DFT results

MgSnO₂, sheet, -3% uniaxial strain along the shortest lattice vector by PBE+D3 => energy relative to the unstrained cell 2.787 meV/atom, uniaxial stress, positive in tension -0.748 N/m
alpha-quartz SiO2 [P3221], -1.2% uniaxial strain along [0001] by PBE => energy relative to the unstrained cell 0.655 meV/atom, uniaxial stress, positive in tension -1.069 GPa
HgCdTe₂ [P3m1], ε_biax = +1.5% in the (0001) plane by LDA => energy relative to the unstrained cell 3.712 meV/atom, mean in-plane stress, positive in tension 1.149 GPa
tetragonal zirconium(IV) oxide, +2% axial strain in the [110] direction by LDA => energy relative to the unstrained cell 6.148 meV/atom, uniaxial stress, positive in tension 9.106 GPa
FeRuTi₂O₆ [R3], under uniaxial strain of -2.25% in the [112̄0] direction, other dimensions fixed by PBEsol => energy relative to the unstrained cell 4.713 meV/atom, uniaxial stress, positive in tension -7.221 GPa
Hf₂K₂O₅ [Pnna], ε_biax = -0.75% in the (001) plane by PBEsol => energy relative to the unstrained cell 1.281 meV/atom, mean in-plane stress, positive in tension -1.671 GPa
BaTiO₃ (barium metatitanate) [Amm2], ε_biax = -1.5% in the (010) plane by rigid-ion Morse (force field) (remark: doubtful) => energy relative to the unstrained cell 6.375 meV/atom, mean in-plane stress, positive in tension -5.450 GPa
rhombohedral tetraaluminium tricarbide, +3% biaxial (0001) strain at constant perpendicular cell length by WC => energy relative to the unstrained cell 26.98 meV/atom, mean in-plane stress, positive in tension 11.48 GPa
HfSnS2Se2, sheet, +0.5% uniaxial strain along a shortest lattice vector by MACE-MPA-0 (machine-learned potential) => energy relative to the unstrained cell 0.193 meV/atom, uniaxial stress, positive in tension 0.299 N/m
Ni₂PtZrSi₄ [Pm], [010]–[001] shear strain: +3% by MACE-MPA-0 (machine-learned potential) => energy relative to the unstrained cell 1.809 meV/atom, shear stress 1.289 GPa
Co₅RuTaTi [Pmm2], ε_biax = +1% in the (100) plane by MACE-MPA-0 (machine-learned potential) => energy relative to the unstrained cell 1.948 meV/atom, mean in-plane stress, positive in tension 2.474 GPa
MgKAs [P4/nmm], +3% biaxial (100) strain at constant perpendicular cell length by PW91 => energy relative to the unstrained cell 9.561 meV/atom, mean in-plane stress, positive in tension 1.647 GPa
ZnMgO₂ [P3m1], ε_biax = +2.4% in the (0001) plane by rigid-ion Morse (force field) => energy relative to the unstrained cell 4.723 meV/atom, mean in-plane stress, positive in tension 1.843 GPa
InGaSeTe [P-3m1], -1% biaxial strain in the (0001) plane by MACE-MPA-0+D3(BJ) (machine-learned potential) => energy relative to the unstrained cell 1.179 meV/atom, mean in-plane stress, positive in tension -0.643 GPa
antifluorite dilithium telluride, +2.25% axial strain in the [001] direction by PET-MAD-S 1.6 (machine-learned potential) => energy relative to the unstrained cell 1.475 meV/atom, uniaxial stress, positive in tension 0.903 GPa
PbSi₇C₈ [P3m1], +0.75% axial strain in the [0001] direction by LDA => energy relative to the unstrained cell 0.914 meV/atom, uniaxial stress, positive in tension 3.682 GPa
4H-carborundum [P6₃mc], +3.6% biaxial (0001) strain at constant perpendicular cell length by Tersoff (force field) => energy relative to the unstrained cell 46.87 meV/atom, mean in-plane stress, positive in tension 18.62 GPa
trigonal Se [P3221], -2.25% uniaxial strain along [11-20], other dimensions held by LDA (remark: doubtful: it relaxed to a cell whose proportions differ from the given one's by over 8%) => energy relative to the unstrained cell 2.717 meV/atom, uniaxial stress, positive in tension -1.728 GPa
ZnMn [Pm3̄m], ε_biax = -1% in the (110) plane by PET-OMat-S (machine-learned potential) => energy relative to the unstrained cell 1.794 meV/atom, mean in-plane stress, positive in tension -2.183 GPa
211 MAX phase AlNb₂C, ε_biax = +0.8% in the (112̄0) plane by PET-OMAD-S (machine-learned potential) => energy relative to the unstrained cell 1.878 meV/atom, mean in-plane stress, positive in tension 2.609 GPa
Ni₄PdCoFe₂ [C2/m], +1.5% axial strain in the [010] direction by MACE-MPA-0 (machine-learned potential) => energy relative to the unstrained cell 1.294 meV/atom, uniaxial stress, positive in tension 2.337 GPa
WMoO6 [Amm2], +2.25% shear strain between [010] and [001] by MACE-MPA-0 (machine-learned potential) => energy relative to the unstrained cell 0.634 meV/atom, shear stress 0.629 GPa
Hf₂BiKO₆ [Amm2], ε_biax = +1.6% in the (001) plane by PBE (remark: doubtful) => energy relative to the unstrained cell 6.222 meV/atom
Ba2YNbO6 [Fm-3m], -0.75% biaxial strain in the (110) plane by PBE => energy relative to the unstrained cell 1.564 meV/atom, mean in-plane stress, positive in tension -1.990 GPa
Hg₃SSeTe [P3m1], ε_biax = +1.6% in the (0001) plane by PET-OMat-S (machine-learned potential) => energy relative to the unstrained cell 3.384 meV/atom, mean in-plane stress, positive in tension 1.076 GPa
Al₂YLaO₆ [I4̄2m], ε_biax = +2% in the (100) plane by PET-OMAD-S (machine-learned potential) => energy relative to the unstrained cell 9.967 meV/atom, mean in-plane stress, positive in tension 7.404 GPa
W₂Se₃S [Cm], +3% biaxial (100) strain at constant perpendicular cell length by PET-OMat-S+D3(BJ) (machine-learned potential) => energy relative to the unstrained cell 24.93 meV/atom, mean in-plane stress, positive in tension 6.475 GPa
GaInN₂ [Pmc2₁], under uniaxial strain of -1.5% in the [001] direction, other dimensions fixed by PBE => energy relative to the unstrained cell 2.982 meV/atom
Mg₄SeTe₃ [P3m1], ε_biax = +0.5% in the (0001) plane by SevenNet-l3i5 (machine-learned potential) => energy relative to the unstrained cell 0.312 meV/atom, mean in-plane stress, positive in tension 0.305 GPa
orthorhombic lanthanum orthotantalate, [100]–[010] shear strain: +2.4% by PBE => energy relative to the unstrained cell 1.282 meV/atom, shear stress 1.221 GPa
YGdO₂ [R3m], ε_biax = +2% in the (0001) plane by MACE-MPA-0 (machine-learned potential) => energy relative to the unstrained cell 7.677 meV/atom, mean in-plane stress, positive in tension 3.068 GPa
InS, sheet, -0.8% uniaxial strain in its plane, at right angles to a shortest lattice vector by PBE => energy relative to the unstrained cell 0.527 meV/atom, uniaxial stress, positive in tension -0.434 N/m